When the Cd₂Be₃Se₄S (100) surface (P1) is calculated with r²SCAN+rVV10, the surface energy is 0.5 J/m².
We ran r²SCAN+rVV10 on the (110) surface of RbAgZrSeS2 (Cmcm) and found that its surface energy is 0.5 J/m².
When the L12 YPd₃ (111) surface is calculated with r2SCAN, the surface energy is 1.5 J/m².
We ran r2SCAN on the (20-21) surface of YRh3 (P63/mmc) and found that its surface energy is 2.0 J/m².
When the (112) surface of RuIr2Ge7 (I4/mmm) is calculated with r2SCAN, the surface energy is 1.1 J/m².
When the (10-11) surface of LiGaSn (P63mc) is calculated with r2SCAN, the surface energy is 0.7 J/m².
We ran r2SCAN on the Pd₃B (131) surface (Cmcm) and found that its surface energy is 1.1 J/m².
We ran r²SCAN+rVV10 on the (10-11) surface of Ba3NF3 (R-3) and found that its surface energy is 0.4 J/m².
When the Zr₃Nb₂Ga₃B (101̄0) surface (P6₃/mcm) is calculated with r2SCAN, the surface energy is 1.9 J/m².
When the ZnTeO₄ (111̄) surface (P2/c) is calculated with r2SCAN, the surface energy is 0.8 J/m².
We ran r2SCAN on the (111) surface of W2Be3Si (P4332) and found that its surface energy is 2.4 J/m².
We ran r²SCAN+rVV10 on the In₂Se₃ (0001) surface (P3̄m1) and found that its surface energy is 0.1 J/m².
We ran r2SCAN on the (310) surface of CaHfTeO6 (Pna21) and found that its surface energy is 1.4 J/m².
We ran r2SCAN on the (10-10) surface of Ru2B (P-6m2) and found that its surface energy is 2.8 J/m².
We ran r2SCAN on the BaTh₂N₃ (0001) surface (P3̄m1) and found that its surface energy is 0.8 J/m².
When the Sc₆Ti₂₀WC₂₆ (100) surface (Fm3̄m) is calculated with r2SCAN, the surface energy is 1.6 J/m².
When the ZrZn₂Al (212) surface (P4/mmm) is calculated with PBEsol, the surface energy is 1.9 J/m².
We ran r2SCAN on the (001) surface of MoReB2 (I41md) and found that its surface energy is 2.4 J/m².
We ran r2SCAN on the (10-11) surface of TiMoN2 (P63/mmc) and found that its surface energy is 1.8 J/m².
We ran r2SCAN on the Mn₂RuIr₃ (102) surface (P4/mmm) and found that its surface energy is 2.6 J/m².
We ran r2SCAN on the (010) surface of CaMg2Pt (Pnma) and found that its surface energy is 0.9 J/m².
When the Hf₂TaC₃ (001) surface (I4/mmm) is calculated with r2SCAN, the surface energy is 1.8 J/m².
When the La₈Sc₈SbAsSe₁₂S₈Br₂ (011̄) surface (P1) is calculated with r2SCAN, the surface energy is 0.6 J/m².
When the Zr₆Ni₇Sn₆ (011̄3) surface (P3m1) (nonmagnetic calculation) is calculated with r2SCAN, the surface energy is 1.9 J/m².